First-principles data

According to LAK on r²SCAN geometries, a Ga atom (bonded to 4 O; 3.95 Å from the defect) at an O vacancy (charge +2; the missing O was bonded to 1 Ga and 3 Zn; nearest metals Zn at 2.1 Å, Ga at 2.3 Å, Zn at 2.5 Å, Zn at 2.6 Å and Zn at 3.1 Å) in amorphous phase of In-Ga-Zn-O with 1:3:6 cation stoichiometry (remark: such values missed their lab check; a learned potential made the glass; includes a lasting rearrangement of the glass) has a quadrupole coupling C_Q of ⁷¹Ga of -11.4 MHz.
At the DFT (r2SCAN) level, a Ga atom (bonded to 4 O; 2.90 Å from the defect) at an O vacancy holding one H (charge -1; as H on metal; the missing O was bonded to 2 Ga and 1 Zn; nearest metals Ga at 1.9 Å, Zn at 2.5 Å, Ga at 2.9 Å, Ga at 3.1 Å and In at 3.6 Å) in amorphous InGaZnO4 (remark: such values missed their lab check; a learned potential made the glass; metals trap two of the electrons, and in HSE06 such forms are almost never as stable as charge +1; includes a lasting rearrangement of the glass) shows a quadrupole coupling C_Q of ⁷¹Ga of 14.2 MHz and a field-gradient asymmetry η of 0.60.